Task: estimate the GGA-PBEsol result for HfMn<sub>4</sub>Ti<sub>3</sub> in Fmmm.
Answer: enthalpy of formation -0.21 eV/atom

Task: estimate the SCAN result for Cl<sub>3</sub>InK in R-3.
Answer: enthalpy of formation -1.67 eV/atom

Task: estimate the r²SCAN result for S<sub>6</sub>Sn<sub>2</sub>Ti in P-31m (remark: doubtful: it includes the strain energy of another functional's geometry).
Answer: enthalpy of formation -0.77 eV/atom

Q: What does rVV10 give for Mo<sub>4</sub>SSe<sub>6</sub>Te in P1?
A: The enthalpy of formation is -0.48 eV/atom.